Simulation summary

With harmonic transition-state theory on r2SCAN+rVV10//rev-vdW-DF2, we obtain for CH2OH(a) → HCHO(a) + H(a) on the Si-terminated (110) face of Mo3Si (remark: the same calculation in rev-vdW-DF2 missed its lab check on barriers) a log₁₀ of the forward rate constant k_f (s⁻¹) at 200 °C of 5.2, a log₁₀ of the forward rate constant k_f (s⁻¹) at 300 °C of 6.6, a log₁₀ of the forward rate constant k_f (s⁻¹) at 400 °C of 7.5 and a 300 °C reverse rate constant per site at unit coverages, log10(k/s⁻¹) of 7.2.
With HSE06, we obtain for the Sb–vacancy pair (Sb_{Si}–v_{Si}) in Si (charge 0, spin 1/2, about Cs symmetry, nucleus: Si with 4 Si at 2.36 Å, 5.92 Å from the atom with the most spin) (remark: the ground state is unsure; the isotropic part lacks core polarization) a ²⁹Si A-tensor principal component of least magnitude of -9.16 MHz, a ²⁹Si principal hyperfine coupling constant (intermediate in magnitude) of -9.54 MHz and a largest-magnitude principal value of the ²⁹Si hyperfine tensor of -15.5 MHz.
Calculations on the gas-phase dissociative electron attachment e⁻ + Ir(allyl) → Ir + allyl⁻ with r2SCAN-D4//ωB97X-D3(BJ) (remark: not checked against measurements; includes a large, rough spin-orbit shift) yield a thermodynamic threshold energy at 0 K of 2.74 eV.
Calculations on the reaction Mo(NMe2)4 → C8H23MoN4* + H* (by C-H scission; Mo(NMe2)4 = tetrakis(dimethylamido)molybdenum) at a full inhibitor layer of acetylacetone (enol) (bound by Hacac → C5H7O2* + ½ H2; 3.3 per nm²) on pristine Mo(110) (1.54 nm² surface unit cell, gas-phase pressure of 10 Pa) with transition-state theory on r2SCAN+rVV10 (remark: not checked against measurements; a product has no bond to the surface, and might desorb; an unconfirmed saddle; assumes that the H is carried off; with estimated vibrations) yield a log₁₀ of the net reaction rate per surface site (s⁻¹) at 150 °C, side reactions ignored of -23.2, a log₁₀ of the net reaction rate per surface site (s⁻¹) at 250 °C, side reactions ignored of -19.8 and a log₁₀ of the net reaction rate per surface site (s⁻¹) at 350 °C, side reactions ignored of -17.5.
Calculations on Si in place of one N atom 4.8 Å below the N-terminated ε-TaN(10-11) surface with BEEF-vdW on rescaled rev-vdW-DF2 geometries (remark: the same calculation in rev-vdW-DF2 missed its lab check on pure metals) yield a substitution energy (Si taken from solid Si, N returned to gaseous NH3 minus 3/2 H2) of 5.31 eV.
With DD-r2SCAN, we obtain for the C–F complex (C_{O}–F_{O}) in ferroelectric orthorhombic HfO2 (ground-state configuration in each charge state) (remark: its two charges lie on unlike sites or axes; not checked against measurements) a (1+/1−) transition level above the valence band of 3.30 eV, a pressure coefficient of the energy separation from the VBM up to the (+1/-1) level of 2 meV/GPa and a pressure derivative of the (+1/-1) level depth below the conduction-band minimum of 9 meV/GPa.
With r2SCAN, we obtain for a Zn atom (bonded to 4 O; 3.02 Å from the defect) at interstitial H (charge -1; as a hydroxyl; nearest metals Zn at 2.5 Å, Zn at 2.6 Å, In at 2.7 Å, Ga at 3.0 Å and Zn at 3.0 Å) in amorphous In-Ga-Zn oxide (In:Ga:Zn = 1:3:6) (remark: not checked against measurements; a learned potential made the glass; it may ionize in a larger cell; metals trap two of the electrons, and in HSE06 such forms are almost never as stable as charge +1; includes a lasting rearrangement of the glass; without the cell's charged background, about 0.2 eV higher per unit of positive charge; with the core hole its sign may differ) an initial-state Zn 1s binding energy relative to the average for zinc in the defect-free film of -0.32 eV and an initial-state zinc 1s core-electron binding energy minus that of the same atom without the defect of -0.11 eV.
With HSE06 on r2SCAN+rVV10 geometries, we obtain for polar orthorhombic (Pca21) ZrO2 with Y on 6.25% of the cation sites and Ta on 6.25% of the cation sites ((001) film at +2% biaxial strain, one quasi-random Zr28Y2Ta2O64 cell, uniform polarization reversal through the tetragonal structure) (remark: not checked against measurements; the saddle didn't fully converge; the path passes a structure below both polar states; the band's highest image may be no saddle; the tetragonal structure is no minimum here, so the path may pass by others) a switching barrier E_b of 26.7 meV per formula unit.